Calculated properties

bilayer of WSSe (Se-W-S from the bottom) on WSSe (S-W-Se from the bottom) in AbA BaB stacking, sites lettered from the bottom, anions in capitals; rev-vdW-DF2 (remark: not checked against measurements); valence band maximum relative to the vacuum above: -5.883 eV; conduction band minimum relative to the vacuum above: -4.494 eV
5-layer stack of MoS2 in AbA BcB CbC BaB AcA stacking, sites lettered from the bottom, anions in capitals; LDA (remark: not checked against measurements); valence band maximum relative to the vacuum above: -5.536 eV; conduction band minimum relative to the vacuum above: -4.768 eV
bilayer of H-WSTe (Te-W-S from the bottom) on WSe2 in AbA BcB stacking, sites lettered from the bottom, anions in capitals, strained to a common lattice; rev-vdW-DF2 (remark: not checked against measurements); valence band maximum relative to the vacuum above: -6.010 eV; conduction band minimum relative to the vacuum above: -5.150 eV
bilayer of α-In2Se3-type Ga2Se3 (fourfold side up) on α-In2Se3-type Ga2Se3 (fourfold side down) in AbBcA CaBbC stacking, sites lettered from the bottom, anions in capitals; LDA (remark: not checked against measurements); valence band maximum relative to the vacuum above: -4.919 eV; conduction band minimum relative to the vacuum above: -4.118 eV
1L-GaSe on polar 1L-Ga2Se3 (α-In2Se3 type), 1×1 on 1×1 cells, the polar layer strained to fit, the polar layer's dipole away from GaSe, which lies on its sixfold side; r2SCAN+rVV10 (remark: not checked against measurements); valence band maximum relative to the vacuum above (at 0.21 of the way from Γ to K): -5.937 eV; share of the valence band maximum on layer 1 from the bottom: 15 %; share of the valence band maximum on layer 2 from the bottom: 85 %; conduction band minimum relative to the vacuum above (at M): -4.813 eV; share of the conduction band minimum on layer 1 from the bottom: 97 %; share of the conduction band minimum on layer 2 from the bottom: 3 %
a bilayer of α-In2Se3 (fourfold side up) on α-In2Se3 (fourfold side down) in AbBcA BaCcB stacking, sites lettered from the bottom, anions in capitals; r2SCAN+rVV10 (remark: not checked against measurements; a layer's own planes slip at some shifts, so it may keep its form only by symmetry); valence band maximum relative to the vacuum above (at 0.30 of the way from Γ to M): -5.288 eV; share of the valence band maximum on layer 1 from the bottom: 56 %; share of the valence band maximum on layer 2 from the bottom: 44 %; conduction band minimum relative to the vacuum above (at Γ): -4.268 eV; share of the conduction band minimum on layer 1 from the bottom: 49 %; share of the conduction band minimum on layer 2 from the bottom: 51 %
a parallel bilayer of PtS2 in AbC AbC stacking, sites lettered from the bottom, anions in capitals; rev-vdW-DF2 (remark: not checked against measurements); valence band maximum relative to the vacuum above: -5.838 eV; conduction band minimum relative to the vacuum above: -5.001 eV
1L-MoSe2 on polar 1L-Ga2Se3 (α-In2Se3 type), 2×2 on √3×√3 cells, rotated by 30°, the polar layer strained to fit, the polar layer's dipole away from MoSe2, which lies on its sixfold side; HSE06 on r2SCAN+rVV10 geometries (remark: not checked against measurements); valence band maximum relative to the vacuum above (at K in the supercell's folded zone): -5.734 eV; share of the valence band maximum on layer 1 from the bottom: 0.00 %; share of the valence band maximum on layer 2 from the bottom: 100 %; conduction band minimum relative to the vacuum above (at Γ in the supercell's folded zone): -4.824 eV; share of the conduction band minimum on layer 1 from the bottom: 96 %; share of the conduction band minimum on layer 2 from the bottom: 4 %
bilayer of α-In2Se3-type Ga2S3 (fourfold side down) in AbBcA CbBaC stacking, sites lettered from the bottom, anions in capitals; rev-vdW-DF2 with spin-orbit coupling (remark: not checked against measurements); valence band maximum relative to the vacuum above (at 0.31 of the way from Γ to M): -6.957 eV; share of the valence band maximum on layer 1 from the bottom: 0.00 %; share of the valence band maximum on layer 2 from the bottom: 100 %; conduction band minimum relative to the vacuum above (at Γ): -6.646 eV; share of the conduction band minimum on layer 1 from the bottom: 97 %; share of the conduction band minimum on layer 2 from the bottom: 3 %
4-layer stack of GaS in AbbA BccB AbbA BccB stacking, sites lettered from the bottom, anions in capitals; optB86b-vdW (remark: not checked against measurements); valence band maximum relative to the vacuum above: -5.893 eV; conduction band minimum relative to the vacuum above: -4.099 eV
an SnS-type monolayer of SnSe, at +4% strain along the armchair axis with the other axis held, relaxed from a polar start; PBEsol (remark: not checked against measurements); valence band maximum relative to the vacuum above: -4.373 eV; conduction band minimum relative to the vacuum above: -3.601 eV
R-stacked bilayer of trigonal prismatic WSe2 with the top-layer anions directly above the bottom-layer metal atoms, under a vertical pressure of 2 GPa, sites lettered from the bottom, anions in capitals; LDA (remark: not checked against measurements); valence band maximum relative to the vacuum above: -5.094 eV; conduction band minimum relative to the vacuum above: -3.971 eV
ML WS2 atop polar ML CuInP2Se6, 2×2 on 1×1 cells, the polar layer strained to fit, the polar layer's dipole towards WS2, which lies on its side with the Cu; optB86b-vdW (remark: not checked against measurements); valence band maximum relative to the vacuum above: -5.469 eV; conduction band minimum relative to the vacuum above: -4.393 eV
R-stacked bilayer of trigonal prismatic MoSe2 with the top-layer anions directly above the bottom-layer metal atoms, under a vertical pressure of 8 GPa, sites lettered from the bottom, anions in capitals; r2SCAN+rVV10 (remark: not checked against measurements); valence band maximum relative to the vacuum above (at Γ): -4.925 eV; share of the valence band maximum on layer 1 from the bottom: 46 %; share of the valence band maximum on layer 2 from the bottom: 54 %; conduction band minimum relative to the vacuum above (at K): -4.211 eV; share of the conduction band minimum on layer 1 from the bottom: 100 %; share of the conduction band minimum on layer 2 from the bottom: 0.00 %
stack of α-In2Se3-type In2S3 (fourfold side up), α-In2Se3-type In2S3 (fourfold side down) and α-In2Se3-type In2S3 (fourfold side down) (bottom to top) in AcBbA BaAcB AbBcA stacking, sites lettered from the bottom, anions in capitals; LDA (remark: not checked against measurements; rough, as the gap is nearly or fully closed); valence band maximum relative to the vacuum above: -7.172 eV; conduction band minimum relative to the vacuum above: -7.212 eV
1L-MoSe2 on polar 1L-In2S3 (α-In2Se3 type), 2×2 on √3×√3 cells, rotated by 30°, the polar layer strained to fit, the polar layer's dipole towards MoSe2, which lies on its fourfold side; optB86b-vdW (remark: not checked against measurements); valence band maximum relative to the vacuum above: -5.486 eV; conduction band minimum relative to the vacuum above: -4.248 eV
antiparallel bilayer of MoSi2N4 in AbBcBbA BaAcAaB stacking, sites lettered from the bottom, anions in capitals; optB86b-vdW (remark: not checked against measurements); valence band maximum relative to the vacuum above: -5.489 eV; conduction band minimum relative to the vacuum above: -3.790 eV
3-layer stack of H-MoTe2 in AbA BcB CaC stacking, sites lettered from the bottom, anions in capitals; LDA (remark: not checked against measurements); valence band maximum relative to the vacuum above: -5.075 eV; conduction band minimum relative to the vacuum above: -4.236 eV
5-layer stack of WS2 in AbA BcB CaC AbA CaC stacking, sites lettered from the bottom, anions in capitals; HSE06 on r2SCAN+rVV10 geometries (remark: not checked against measurements); valence band maximum relative to the vacuum above (at Γ): -5.518 eV; share of the valence band maximum on layer 1 from the bottom: 2 %; share of the valence band maximum on layer 2 from the bottom: 14 %; share of the valence band maximum on layer 3 from the bottom: 36 %; share of the valence band maximum on layer 4 from the bottom: 38 %; share of the valence band maximum on layer 5 from the bottom: 9 %
monolayer of GeS isostructural with SnS, relaxed from a polar start; PBEsol with spin-orbit coupling (remark: not checked against measurements); valence band maximum relative to the vacuum above (at 0.75 of the way from Γ to X): -4.604 eV; conduction band minimum relative to the vacuum above (at 0.80 of the way from Γ to Y): -3.391 eV
an antiparallel bilayer of SnSe2 on ZrSe2 in AbC BaC stacking, sites lettered from the bottom, anions in capitals, strained to a common lattice; HSE06 on r2SCAN+rVV10 geometries (remark: not checked against measurements); valence band maximum relative to the vacuum above (at Γ): -6.266 eV; share of the valence band maximum on layer 1 from the bottom: 99 %; share of the valence band maximum on layer 2 from the bottom: 1 %; conduction band minimum relative to the vacuum above (at M): -5.150 eV; share of the conduction band minimum on layer 1 from the bottom: 52 %; share of the conduction band minimum on layer 2 from the bottom: 48 %
monolayer of SnTe isostructural with SnS, at +2% strain along the armchair axis with the other axis held, relaxed from a polar start; HSE06 on r2SCAN+rVV10 geometries (remark: not checked against measurements); valence band maximum relative to the vacuum above (at 0.80 of the way from Γ to X): -4.403 eV; conduction band minimum relative to the vacuum above (at 0.83 of the way from Γ to Y): -3.219 eV
monolayer WS2 on monolayer MoS2 at 0° twist with AbA BcB stacking, sites lettered from the bottom, anions in capitals, strained to a common lattice; LDA (remark: not checked against measurements); valence band maximum relative to the vacuum above: -5.565 eV; conduction band minimum relative to the vacuum above: -4.367 eV
a 4-layer stack of BN in Ab Bc Ab Bc stacking, sites lettered from the bottom, anions in capitals; optB86b-vdW (remark: not checked against measurements); valence band maximum relative to the vacuum above: -5.867 eV; conduction band minimum relative to the vacuum above: -1.540 eV